First-principles data

Formula; Symmetry; Case; Theory; Remark; Result; measured
NH2NH adsorbed on Hf/N-terminated HfN(100); -; -; rev-vdW-DF2; the program warned about an electronic state; "net atoms-in-molecules (AIM) charge of the adsorbate -0.65 e; adsorption-induced work function change at a coverage of one adsorbate per 1.03 nm² -0.33 eV; highest harmonic vibrational frequency of the adsorbate 3385 cm^-1"; -
oxidation of the Si–Ge bond in the SiGe cluster model Si(OH)3-GeH3 by HO2⁻ in water; -; 3 further explicit waters, etchant at 1 mol/L, multistep oxidation; ωB97M-V/C-PCM//B3LYP-D4; "this method missed its lab check; the change with temperature is unreliable; ωB97M-V's barriers for Ge and SiGe are far above those from measured etch rates"; log10(k_Eyring/s⁻¹) per bond at 80 °C with 1 mol/L etchant 6.8; -
monoclinic hafnia; -; F_O center, charge -1, on the O site with 3 Hf at 2.04 to 2.14 Å, atom: F with 3 Hf at 2.16 to 2.26 Å and 6 O at 2.48 to 2.78 Å, part of the defect; r2SCAN meta-GGA; -; net Bader charge on F in the ground state -0.80 e; -
hexagonal boron nitride; -; As_i center; r2SCAN+rVV10; -; "Q_Bader(As), q = +3 1.45 e; Q_Bader(As), q = +2 0.95 e; Q_Bader(As), q = +1 0.49 e; Q_Bader(As), q = 0 0.12 e; Q_Bader(As), q = -1 -0.19 e; Q_Bader(As), q = -2 -0.49 e"; -
the gas-phase reaction SiMe3(NC4H8) + NH3 → SiMe3(NH2) + pyrrolidine; -; NC4H8: pyrrolidino; PBE0-D3(BJ); not checked against measurements; "ΔH_298K for the reaction 8.2 kJ/mol; reaction entropy at a temperature of 298 K and a pressure of 1 bar 29 J/(mol K)"; -
LuPdIn; P-62m; -; r2SCAN meta-GGA; -; "length of lattice vector a 7.660 Å; c-axis length 3.679 Å"; a = 7.629, c = 3.684 Å (Fe2P type)
AlEt3 adsorbed on hydroxylated wurtzite ZnO(10-10), with 3.0 terminal OH, 3.0 bridging OH and 3.0 H2O per nm²; -; coverage 0.75 per nm², intact; rev-vdW-DF2//r2SCAN+rVV10; "not checked against measurements; counts from the monomer, though the vapour can be largely dimers; a bond of the surface opens"; E_slab+ads − E_slab − E_ads,free -1.52 eV; -
CNH2(ads) on Mo(110); -; -; RPBE//rev-vdW-DF2; the same calculation in rev-vdW-DF2 missed its lab check; E_form (ref. CH4(g), NH3(g), H2(g)) 1.17 eV; -
reaction 11/2 AlH3(N(CH3)3)(g) + TaF5(g) → Al3Ta(s) + 5/2 AlHF2(g) + 11/2 N(CH3)3(g) + 7 H2(g); -; -; rev-vdW-DF2; this method missed its lab check, putting depositions too far uphill; "electronic energy change of the reaction, ΔE -1.35 eV; reaction free energy at 200 °C with each gas at 1 bar -6.77 eV; reaction free energy at 300 °C with each gas at 1 bar -7.81 eV; reaction free energy at 400 °C with each gas at 1 bar -8.86 eV"; -
reaction Ir(MeCp)(chd)* → Ir(chd)* + (MeCp)* on Ir(111) precovered with 3.7 NH per nm²; -; 1.61 nm² cell, chd: 1,3-cyclohexadiene; harmonic transition-state theory on r2SCAN+rVV10//rev-vdW-DF2; "the same calculation in rev-vdW-DF2 missed its lab check on clean surfaces' barriers; the search may have missed a lower arrangement of the layer; any barrier to entering the layer is left out; DFT didn't follow the whole path; may be too fast, as any rise to the separated fragments isn't counted"; log10 γ (reaction probability per gas-phase collision with the surface, no blocking by the layer, 300 °C) -2.8; -
CHF3 adsorbed on the hydrogen-terminated Si0.5Ge0.5(100) surface with a (2×1) dimer reconstruction and a single H on each dimer atom; -; coverage 0.82 per nm², intact; r2SCAN+rVV10; one random arrangement of the alloy; "net QTAIM charge of the adsorbate -0.04 e; E_vac(after adsorption) − E_vac(before adsorption) 0.00 eV"; -
pristine W(110); -; "reaction HfCp(NMe2)3 → C11H22HfN3* + H* (by C-H scission; HfCp(NMe2)3 = (cyclopentadienyl)tris(dimethylamido)hafnium) at a full inhibitor layer of hexafluoroacetylacetone (enol) (bound by Hhfac → C5HO2F6* + ½ H2; 2.0 per nm²), 1.48 nm² cell, gas at 10 Pa"; transition-state theory on optB88-vdW//r2SCAN+rVV10; "not checked against measurements; with estimated vibrations"; "Arrhenius activation energy of the surface reaction starting from the adsorbed state at 250 °C 0.40 eV; log10(k/s⁻¹) from the adsorbed state at 250 °C 4.3; log10 of the reaction probability at 250 °C -4.6"; -
substoichiometric polar Pca2_1 HfO2 with uncompensated oxygen vacancies occupying 3.12% of the O sublattice; -; (111) film at 0% biaxial strain, Hf32O62 cell; r2SCAN+rVV10; not checked against measurements; "ε_r^S (static, mean) 21.2; clamped out-of-plane dielectric constant of the film (static) 21.1; mean electronic dielectric constant 5.08; static dielectric constant along the long a axis at fixed strain 19.1; static relative permittivity ε_r along the b axis at constant strain 23.0; ε_33^S (static, polar axis c) 21.5"; -
carbon; Fd-3m; nearest-neighbor O_C–V_C pair, charge -1, spin 3/2, about Cs symmetry, nucleus: C with 4 C at 1.53 to 1.55 Å, 6.6 Å from the atom with the most spin; r2SCAN on HSE06 geometries; "the ground state is unsure; in a test radical the isotropic part was over 25% off the all-electron value"; "¹³C Fermi contact term a 11.1 MHz; dipolar part of the ¹³C hyperfine interaction, (A∥ − A_iso)/2 1.34 MHz"; -
dissociative attachment of a free electron to an isolated CuI molecule to form Cu⁻ and I; -; -; ωB97M-V//ωB97X-D3(BJ); "not checked against measurements; includes a large, rough spin-orbit shift"; 0 K thermochemical threshold energy 1.69 eV; -
HCO* → CH* + O* on Rh(211); -; -; r2SCAN+rVV10//rev-vdW-DF2; "the same calculation in rev-vdW-DF2 missed its lab check; the slab's lower magnetic state isn't used"; E_TS − E_IS, with the adsorbed reactant as initial state 0.75 eV; -
pristine Co(0001); -; "bis(ethylcyclopentadienyl)ruthenium adsorbed on a full inhibitor layer of 3-hexyne (bound by hexyne → C6H9* + ½ H2; 3.4 per nm²), less one molecule per cell,, 1.47 nm² cell"; rev-vdW-DF2//r2SCAN+rVV10; not checked against measurements; molecular adsorption energy, E(surface + molecule) − E(surface) − E(molecule) -0.72 eV; -
the gas-phase dissociation SiF2(OiPr) → SiF2 + OiPr; -; -; CCSD(T)//ωB97X-D3(BJ); not checked against measurements; bond dissociation energy at 0 K 2.97 eV; -
TiN(100) (clean surface); -; "reaction hexyne → C6H9* + H* (by C-H scission, on the surface's metal atoms; hexyne = 3-hexyne), 1.16 nm² cell"; optB88-vdW//r2SCAN+rVV10; r2SCAN+rVV10 missed its lab check on barriers; "activation barrier relative to the adsorbed state 1.23 eV; apparent activation energy relative to the separated reactants 0.28 eV"; -
CHOH* decomposition to HCO* + H* over Mo/N-terminated β-Mo2N(001); -; -; harmonic transition-state theory on optB88-vdW//rev-vdW-DF2; the same calculation in rev-vdW-DF2 missed its lab check on barriers; base-10 logarithm of the per-site reverse rate constant in s⁻¹ at 300 °C and unit coverages -1.9; -
glassy InGaZnO4; -; Zn atom (bonded to 4 O at 1.91 to 2.13 Å), defect-free, quenched sample 2; r2SCAN meta-GGA; "such values missed their lab check; a learned potential made the glass"; "C_Q(⁶⁷Zn) 33.0 MHz; quadrupole asymmetry parameter η 0.27"; -
gas-phase dissociation In(allyl)⁺ → In⁺ + allyl; -; -; ωB97M-V//ωB97X-D3(BJ); not checked against measurements; ΔE_diss(0 K) 0.74 eV; -
the second transition state in the aqueous cleavage of the Si-N bond of SiF3-NHSiH3 (a cluster model of silicon nitride) by F⁻; -; "3 further explicit waters, etchant at 1 mol/L, associative path; at this point: Si-O forms"; ωB97M-V/SMD//B3LYP-D4; -; "Wiberg bond index of the Si–N bond to the leaving group 0.71; intrinsic atomic orbital partial charge on the central silicon atom 1.97 e; IAO charge on the leaving N -1.20 e; Si-O WBO (bond being formed) 0.14"; -
atomic C adsorbed on Ru(0001) precovered with 3.9 CO per nm²; -; 1.02 nm² cell; r2SCAN+rVV10//rev-vdW-DF2; the same calculation in rev-vdW-DF2 missed its lab check on clean surfaces; "E_f (vs. CH4(g), H2(g)) 1.29 eV; weakening of adsorption relative to the clean surface (positive if weaker) 0.16 eV"; -